Computed values

PBEsol predicts that perovskite BaTiO3 with 1 La for Ba and 1 Sc for Ti in 8 formula units (one quasi-random cell, stress-free, space group R3m, pseudocubic axes a ≤ b ≤ c) (remark: not checked against measurements; the cell is polar, so this may be a frozen ferroelectric's response; includes local shifts around the defects) has a polarization estimated from nominal ionic charges of 21.4 μC cm⁻².

LDA gives a perovskite (BaZrO3)_8 cell with 1 H inserted interstitially and Y occupying 1 of the Zr positions (lowest arrangement found, stress-free, space group P1, pseudocubic axes a ≤ b ≤ c) (remark: not checked against measurements; the cell is polar, so this may be a frozen ferroelectric's response; includes local shifts around the defects) a polarization estimated from nominal ionic charges of 2.7 μC cm⁻².

PBEsol gives anatase TiO2 with 1 Dy for Ti and 1 Ta for Ti in 16 formula units (lowest arrangement found, stress-free, space group P1, the ideal anatase cell's axes a ≤ b) (remark: not checked against measurements; the cell is polar, so this may be a frozen ferroelectric's response; includes local shifts around the defects) a polarization estimated from nominal ionic charges of 2.6 μC cm⁻².

LDA gives rutile-phase TiO2 containing 1 Nd and 1 Ta in place of Ti atoms per 16 formula units (lowest arrangement found, stress-free, space group Cm, the ideal rutile cell's axes a ≤ b) (remark: not checked against measurements; the rutile cell is partly reconstructed; the rutile cell can't hold a distortion that may lower it; the cell is polar, so this may be a frozen ferroelectric's response; undoped rutile TiO2 comes out much too soft; includes local shifts around the defects) a polarization estimated from nominal ionic charges of 10.4 μC cm⁻².